Computed values

formula	symmetry	theory	net magnetic moment μ [μ_B/atom]
hexagonal Ga2V4C3	P63/mmc	r2SCAN meta-GGA	0.00
tetragonal RhMg2N2	I4/mmm	r2SCAN meta-GGA	0.00
orthorhombic Cu4Ac3Ge4	Immm	r2SCAN meta-GGA	0.00
monoclinic Ge9O17	P21	r2SCAN meta-GGA	0.00
rhombohedral TiHfN2	R-3m	r2SCAN meta-GGA	0.00
Zr7Ni8AlAs8	Pm	r2SCAN meta-GGA	0.00
monoclinic Ca3GeSe2S2	Cc	r2SCAN meta-GGA	0.00
bixbyite Al2O3	Ia-3	r2SCAN meta-GGA	0.00
tetragonal Ba4NaKAs2O	I4/mcm	r2SCAN+rVV10	0.00
tetragonal PdNi2Ti	P4/mmm	r2SCAN meta-GGA	0.00
monoclinic HfY2N3	C2/m	r2SCAN meta-GGA	0.00
tetragonal AlW8Hf	P4/m	r2SCAN meta-GGA	0.00